Relaxed structures from a DFT study of SiH2CH3 adsorbed on Ni-terminated δ-Ni2Si(100) (axes b < a < c) precovered with 5.7 Cl per nm²

They can include metastable forms and reference structures, such as a clean host or a free molecule. Learned potentials proposed many of the starting structures, and made any amorphous part.

A slab (CCl6H5Ni48Si25), relaxed in rev-vdW-DF2 with the first 32 atoms held:
85
Lattice="10.2355 0 0 -0.551 10.2207 0 0 0 25" pbc="T T F"
Ni 0.311 1.679 6
Ni 7.85 4.234 6
Ni 5.154 6.789 6
Ni 2.457 9.344 6
Ni 4.737 0.949 6.646
Ni 2.041 3.504 6.646
Ni 9.58 6.059 6.646
Ni 6.883 8.614 6.646
Si 9.008 0.055 6.872
Si 6.311 2.61 6.872
Si 3.615 5.165 6.872
Si 0.918 7.72 6.872
Si 2.542 1.332 7.232
Si -0.155 3.887 7.232
Si 7.384 6.443 7.232
Si 4.687 8.998 7.232
Ni 8.507 2.226 7.459
Ni 5.81 4.782 7.459
Ni 3.114 7.337 7.459
Ni 0.417 9.892 7.459
Ni 6.777 0.401 8.104
Ni 4.081 2.956 8.104
Ni 1.384 5.511 8.104
Ni 8.923 8.067 8.104
Ni 0.762 2.154 8.508
Ni 8.3 4.709 8.508
Ni 5.604 7.264 8.508
Ni 2.907 9.819 8.508
Ni 9.268 0.329 9.154
Ni 6.571 2.884 9.154
Ni 3.874 5.439 9.154
Ni 1.178 7.994 9.154
Si 4.984 1.214 9.316
Si 2.292 3.763 9.311
Si 9.824 6.323 9.299
Si 7.133 8.874 9.299
Si 8.739 2.483 9.779
Si 6.061 5.045 9.755
Si 3.357 7.585 9.776
Si 0.664 10.151 9.767
Ni 0.087 4.143 9.902
Ni 7.624 6.697 9.931
Ni 4.931 9.256 9.904
Ni 2.78 1.584 9.957
Ni 4.51 3.397 10.531
Ni 9.349 8.511 10.534
Ni 7.202 0.856 10.568
Ni 1.805 5.966 10.563
Ni 0.34 1.746 11.015
Ni 2.528 9.376 11.014
Ni 7.879 4.236 11.095
Ni 5.159 6.827 11.086
Ni 9.56 6.009 11.536
Ni 6.835 8.597 11.535
Ni 4.739 0.917 11.572
Ni 2 3.503 11.563
Si 0.855 7.676 11.93
Si 8.421 10.213 11.916
Si 6.265 2.573 12.032
Si 3.581 5.122 11.965
Ni 0.399 9.867 12.218
Si -0.186 3.841 12.267
Ni 5.788 4.764 12.319
Si 7.342 6.404 12.292
Si 4.639 8.969 12.27
Si 2.592 1.385 12.35
Ni 8.482 2.176 12.37
Ni 3.065 7.307 12.37
Ni 4.117 3.009 12.926
Ni 8.916 8.062 12.877
Ni 6.787 0.417 13.024
Ni 1.4 5.527 13.022
Cl 1.755 0.492 14.205
Cl 0.179 4.231 14.449
Cl 8.399 1.258 14.461
H 4.001 3.075 14.523
Si 5.114 4.343 14.504
Cl 7.879 7.006 14.505
Cl 2.257 7.096 14.483
Cl 5.005 9.36 14.451
H 4.311 5.477 15.048
H 6.866 2.892 15.564
C 6.364 3.837 15.797
H 7.127 4.621 15.909
H 5.831 3.738 16.756

A slab (CCl6H5Ni48Si25), relaxed in rev-vdW-DF2 with the first 32 atoms held:
85
Lattice="10.2355 0 0 -0.551 10.2207 0 0 0 25" pbc="T T F"
Ni 0.311 1.679 6
Ni 7.85 4.234 6
Ni 5.154 6.789 6
Ni 2.457 9.344 6
Ni 4.737 0.949 6.646
Ni 2.041 3.504 6.646
Ni 9.58 6.059 6.646
Ni 6.883 8.614 6.646
Si 9.008 0.055 6.872
Si 6.311 2.61 6.872
Si 3.615 5.165 6.872
Si 0.918 7.72 6.872
Si 2.542 1.332 7.232
Si -0.155 3.887 7.232
Si 7.384 6.443 7.232
Si 4.687 8.998 7.232
Ni 8.507 2.226 7.459
Ni 5.81 4.782 7.459
Ni 3.114 7.337 7.459
Ni 0.417 9.892 7.459
Ni 6.777 0.401 8.104
Ni 4.081 2.956 8.104
Ni 1.384 5.511 8.104
Ni 8.923 8.067 8.104
Ni 0.762 2.154 8.508
Ni 8.3 4.709 8.508
Ni 5.604 7.264 8.508
Ni 2.907 9.819 8.508
Ni 9.268 0.329 9.154
Ni 6.571 2.884 9.154
Ni 3.874 5.439 9.154
Ni 1.178 7.994 9.154
Si 2.289 3.766 9.31
Si 7.131 8.876 9.31
Si 4.99 1.215 9.448
Si 9.832 6.326 9.37
Si 8.751 2.478 9.762
Si 6.049 5.039 9.762
Si 3.336 7.595 9.782
Si 0.663 10.128 9.782
Ni 2.793 1.583 9.943
Ni 0.094 4.143 9.929
Ni 7.626 6.704 9.928
Ni 4.924 9.262 9.943
Ni 7.191 0.847 10.589
Ni 4.504 3.393 10.59
Ni 1.761 6.007 10.582
Ni 9.397 8.47 10.582
Ni 0.38 1.732 10.987
Ni 7.921 4.309 10.98
Ni 5.203 6.86 10.987
Ni 2.551 9.444 10.987
Ni 2.021 3.465 11.55
Ni 6.845 8.592 11.55
Ni 9.55 6.028 11.661
Si 6.318 2.617 11.801
Si 9.021 0.031 11.857
Ni 4.706 0.915 11.894
Si 3.591 5.177 11.858
Ni 8.479 2.192 12.243
Ni 5.777 4.752 12.245
Ni 3.048 7.332 12.248
Si 0.806 7.602 12.243
Ni 0.416 9.826 12.248
Si 2.504 1.353 12.324
Si -0.157 3.909 12.301
Si 7.405 6.441 12.301
Si 4.71 8.961 12.324
Ni 1.464 5.42 12.987
Ni 8.827 8.142 12.987
Ni 6.915 0.282 13.103
Ni 3.954 3.087 13.104
Cl 1.56 0.57 14.232
Si 5.103 1.335 14.171
Cl 9.281 3.063 14.215
Cl 6.604 5.6 14.216
Cl 3.978 7.979 14.233
H 6.715 1.405 14.294
H 5.087 2.948 14.293
Cl 2.518 4.252 14.584
Cl 7.603 9.132 14.583
C 4.522 0.716 15.845
H 3.208 10.156 15.76
H 5.386 0.308 16.39
H 4.101 1.562 16.408

A slab (CCl6H5Ni48Si25), relaxed in rev-vdW-DF2 with the first 32 atoms held:
85
Lattice="10.2355 0 0 -0.551 10.2207 0 0 0 25" pbc="T T F"
Ni 0.311 1.679 6
Ni 7.85 4.234 6
Ni 5.154 6.789 6
Ni 2.457 9.344 6
Ni 4.737 0.949 6.646
Ni 2.041 3.504 6.646
Ni 9.58 6.059 6.646
Ni 6.883 8.614 6.646
Si 9.008 0.055 6.872
Si 6.311 2.61 6.872
Si 3.615 5.165 6.872
Si 0.918 7.72 6.872
Si 2.542 1.332 7.232
Si -0.155 3.887 7.232
Si 7.384 6.443 7.232
Si 4.687 8.998 7.232
Ni 8.507 2.226 7.459
Ni 5.81 4.782 7.459
Ni 3.114 7.337 7.459
Ni 0.417 9.892 7.459
Ni 6.777 0.401 8.104
Ni 4.081 2.956 8.104
Ni 1.384 5.511 8.104
Ni 8.923 8.067 8.104
Ni 0.762 2.154 8.508
Ni 8.3 4.709 8.508
Ni 5.604 7.264 8.508
Ni 2.907 9.819 8.508
Ni 9.268 0.329 9.154
Ni 6.571 2.884 9.154
Ni 3.874 5.439 9.154
Ni 1.178 7.994 9.154
Si 7.126 8.879 9.236
Si 4.981 1.216 9.31
Si 2.289 3.764 9.293
Si 9.84 6.316 9.303
Si 8.763 2.489 9.766
Si 6.065 5.037 9.764
Si 3.358 7.607 9.763
Si 0.66 10.151 9.775
Ni 2.789 1.593 9.92
Ni 0.098 4.149 9.921
Ni 7.637 6.702 9.857
Ni 4.927 9.262 9.898
Ni 7.176 0.873 10.541
Ni 4.505 3.436 10.567
Ni 1.844 5.96 10.569
Ni 9.36 8.479 10.589
Ni 5.142 6.778 11.036
Ni 0.359 1.724 11.091
Ni 7.899 4.264 11.065
Ni 2.487 9.388 11.067
Ni 6.847 8.572 11.441
Ni 2.046 3.506 11.545
Ni 4.734 0.962 11.578
Ni 9.608 6.049 11.569
Si 8.986 0.037 11.793
Si 6.279 2.611 11.872
Si 0.934 7.685 11.881
Si 3.606 5.15 11.95
Si 7.393 6.41 12.125
Si 4.679 9.003 12.214
Si 2.504 1.305 12.27
Si -0.175 3.839 12.279
Ni 8.45 2.173 12.355
Ni 0.36 9.828 12.361
Ni 5.827 4.789 12.451
Ni 3.125 7.346 12.455
Ni 6.927 0.117 13.03
Ni 4.134 3.027 13.032
Ni 1.456 5.551 13.033
Ni 8.628 8.134 13.116
H 7.967 7.367 14.292
Cl 2.91 1.703 14.429
Cl 7.729 1.693 14.446
Cl 0.205 4.258 14.442
H 5.666 7.477 14.46
Si 6.703 8.558 14.454
Cl -0.076 9.235 14.47
Cl 5.312 4.298 14.568
Cl 2.626 6.823 14.566
C 7 9.084 16.233
H 7.868 9.748 16.322
H 6.108 9.612 16.603
H 7.156 8.183 16.845

A slab (CCl6H5Ni48Si25), relaxed in rev-vdW-DF2 with the first 32 atoms held:
85
Lattice="10.2355 0 0 -0.551 10.2207 0 0 0 25" pbc="T T F"
Ni 0.311 1.679 6
Ni 7.85 4.234 6
Ni 5.154 6.789 6
Ni 2.457 9.344 6
Ni 4.737 0.949 6.646
Ni 2.041 3.504 6.646
Ni 9.58 6.059 6.646
Ni 6.883 8.614 6.646
Si 9.008 0.055 6.872
Si 6.311 2.61 6.872
Si 3.615 5.165 6.872
Si 0.918 7.72 6.872
Si 2.542 1.332 7.232
Si -0.155 3.887 7.232
Si 7.384 6.443 7.232
Si 4.687 8.998 7.232
Ni 8.507 2.226 7.459
Ni 5.81 4.782 7.459
Ni 3.114 7.337 7.459
Ni 0.417 9.892 7.459
Ni 6.777 0.401 8.104
Ni 4.081 2.956 8.104
Ni 1.384 5.511 8.104
Ni 8.923 8.067 8.104
Ni 0.762 2.154 8.508
Ni 8.3 4.709 8.508
Ni 5.604 7.264 8.508
Ni 2.907 9.819 8.508
Ni 9.268 0.329 9.154
Ni 6.571 2.884 9.154
Ni 3.874 5.439 9.154
Ni 1.178 7.994 9.154
Si 2.3 3.763 9.295
Si 9.833 6.333 9.297
Si 7.134 8.881 9.311
Si 4.992 1.218 9.371
Si 8.742 2.479 9.775
Si 6.045 5.033 9.775
Si 3.35 7.586 9.769
Si 0.672 10.144 9.768
Ni 2.788 1.587 9.949
Ni 0.093 4.157 9.868
Ni 7.627 6.7 9.904
Ni 4.938 9.253 9.922
Ni 7.186 0.887 10.602
Ni 4.517 3.401 10.58
Ni 1.805 5.978 10.623
Ni 9.368 8.507 10.576
Ni 0.342 1.746 11.012
Ni 7.881 4.253 11.013
Ni 5.193 6.852 11.027
Ni 2.556 9.398 11.006
Ni 1.995 3.505 11.52
Ni 9.55 6.043 11.542
Ni 6.892 8.587 11.565
Ni 4.778 0.91 11.668
Si 9.019 0.041 11.868
Si 3.583 5.151 11.953
Si 0.874 7.683 11.986
Si 6.262 2.554 12.111
Si -0.205 3.859 12.153
Si 7.379 6.43 12.24
Ni 0.418 9.872 12.227
Si 2.604 1.339 12.318
Ni 5.785 4.745 12.283
Ni 3.054 7.298 12.349
Si 4.726 9.001 12.281
Ni 8.508 2.209 12.374
Ni 4.044 2.987 12.954
Ni 8.905 8.049 13.037
Ni 6.954 0.262 13.107
Ni 1.259 5.409 13.116
Cl 1.701 0.512 14.223
Cl 6.77 5.592 14.217
Cl 3.932 8.295 14.248
H 1.457 4.343 14.326
Si 3.088 4.542 14.274
Cl 7.592 2.09 14.444
H 3.566 2.941 14.468
Cl 0.069 6.888 14.52
Cl 7.469 9.027 14.544
C 3.568 5.289 15.916
H 4.634 5.554 15.93
H 2.967 6.187 16.113
H 3.376 4.547 16.707

A slab (CCl6H5Ni48Si25), relaxed in rev-vdW-DF2 with the first 32 atoms held:
85
Lattice="10.2355 0 0 -0.551 10.2207 0 0 0 25" pbc="T T F"
Ni 0.311 1.679 6
Ni 7.85 4.234 6
Ni 5.154 6.789 6
Ni 2.457 9.344 6
Ni 4.737 0.949 6.646
Ni 2.041 3.504 6.646
Ni 9.58 6.059 6.646
Ni 6.883 8.614 6.646
Si 9.008 0.055 6.872
Si 6.311 2.61 6.872
Si 3.615 5.165 6.872
Si 0.918 7.72 6.872
Si 2.542 1.332 7.232
Si -0.155 3.887 7.232
Si 7.384 6.443 7.232
Si 4.687 8.998 7.232
Ni 8.507 2.226 7.459
Ni 5.81 4.782 7.459
Ni 3.114 7.337 7.459
Ni 0.417 9.892 7.459
Ni 6.777 0.401 8.104
Ni 4.081 2.956 8.104
Ni 1.384 5.511 8.104
Ni 8.923 8.067 8.104
Ni 0.762 2.154 8.508
Ni 8.3 4.709 8.508
Ni 5.604 7.264 8.508
Ni 2.907 9.819 8.508
Ni 9.268 0.329 9.154
Ni 6.571 2.884 9.154
Ni 3.874 5.439 9.154
Ni 1.178 7.994 9.154
Si 2.29 3.77 9.304
Si 9.831 6.327 9.314
Si 7.128 8.882 9.334
Si 5.001 1.212 9.431
Si 8.742 2.477 9.763
Si 6.043 5.026 9.766
Si 3.356 7.592 9.764
Si 0.659 10.148 9.76
Ni 2.794 1.592 9.928
Ni 0.088 4.148 9.902
Ni 7.626 6.697 9.902
Ni 4.931 9.261 9.965
Ni 7.227 0.834 10.611
Ni 4.503 3.385 10.601
Ni 1.789 5.99 10.582
Ni 9.337 8.501 10.571
Ni 0.351 1.776 11.024
Ni 7.926 4.314 10.994
Ni 5.245 6.859 10.987
Ni 2.537 9.409 10.997
Ni 2.001 3.548 11.551
Ni 9.571 6.068 11.578
Ni 6.908 8.588 11.602
Ni 4.716 0.899 11.818
Si 6.301 2.587 11.858
Si 3.595 5.164 11.886
Si 9.025 0.035 11.977
Si 0.9 7.72 11.978
Si 2.492 1.366 12.223
Ni 3.097 7.311 12.229
Ni 0.438 9.908 12.168
Ni 8.456 2.194 12.285
Si -0.191 3.913 12.253
Ni 5.773 4.731 12.261
Si 7.401 6.431 12.254
Si 4.741 8.946 12.329
Ni 1.343 5.519 13.048
Ni 8.964 8.075 13.045
Ni 6.85 0.31 13.134
Ni 3.917 3.034 13.091
Si 4.931 1.236 14.135
Cl 9.333 3.102 14.214
Cl 6.672 5.617 14.192
Cl 4.003 7.917 14.227
H 4.984 2.846 14.32
H 6.512 1.267 14.442
Cl 2.518 4.21 14.529
Cl 0.073 6.838 14.508
Cl 7.597 9.191 14.543
H 3.118 0.034 15.346
C 4.03 0.573 15.639
H 4.116 10.114 16.22
H 3.741 1.43 16.265

A slab (Cl6Ni48Si24), relaxed in rev-vdW-DF2 with the first 32 atoms held:
78
Lattice="10.2355 0 0 -0.551 10.2207 0 0 0 25" pbc="T T F"
Ni 0.311 1.679 6
Ni 7.85 4.234 6
Ni 5.154 6.789 6
Ni 2.457 9.344 6
Ni 4.737 0.949 6.646
Ni 2.041 3.504 6.646
Ni 9.58 6.059 6.646
Ni 6.883 8.614 6.646
Si 9.008 0.055 6.872
Si 6.311 2.61 6.872
Si 3.615 5.165 6.872
Si 0.918 7.72 6.872
Si 2.542 1.332 7.232
Si -0.155 3.887 7.232
Si 7.384 6.443 7.232
Si 4.687 8.998 7.232
Ni 8.507 2.226 7.459
Ni 5.81 4.782 7.459
Ni 3.114 7.337 7.459
Ni 0.417 9.892 7.459
Ni 6.777 0.401 8.104
Ni 4.081 2.956 8.104
Ni 1.384 5.511 8.104
Ni 8.923 8.067 8.104
Ni 0.762 2.154 8.508
Ni 8.3 4.709 8.508
Ni 5.604 7.264 8.508
Ni 2.907 9.819 8.508
Ni 9.268 0.329 9.154
Ni 6.571 2.884 9.154
Ni 3.874 5.439 9.154
Ni 1.178 7.994 9.154
Si 4.985 1.215 9.316
Si 2.293 3.765 9.317
Si 9.833 6.323 9.299
Si 7.133 8.882 9.299
Si 8.737 2.477 9.784
Si 6.057 5.042 9.764
Si 3.352 7.58 9.784
Si 0.657 10.145 9.776
Ni 2.774 1.577 9.936
Ni 0.087 4.141 9.899
Ni 7.632 6.704 9.908
Ni 4.927 9.253 9.899
Ni 4.486 3.384 10.495
Ni 7.192 0.869 10.581
Ni 1.829 5.951 10.581
Ni 9.352 8.52 10.553
Ni 0.331 1.729 11.026
Ni 2.506 9.367 11.026
Ni 7.913 4.248 11.078
Ni 5.164 6.854 11.078
Ni 9.575 6.017 11.53
Ni 6.84 8.607 11.531
Ni 4.734 0.887 11.566
Ni 1.979 3.497 11.567
Si 0.857 7.671 11.966
Si 8.41 10.212 11.968
Si 6.252 2.56 12.053
Si 3.567 5.103 12.056
Ni 5.785 4.756 12.162
Si 7.348 6.404 12.243
Si 2.563 1.354 12.317
Si -0.19 3.847 12.28
Si 4.648 8.96 12.28
Ni 0.385 9.859 12.266
Ni 8.481 2.178 12.382
Ni 3.066 7.309 12.382
Ni 4.093 2.968 12.812
Ni 8.905 8.047 12.905
Ni 6.809 0.414 13.05
Ni 1.395 5.544 13.05
Cl 1.766 0.511 14.236
Cl 7.791 6.872 14.435
Cl 8.086 1.609 14.543
Cl 0.156 4.255 14.452
Cl 2.509 6.894 14.542
Cl 5.037 9.329 14.452
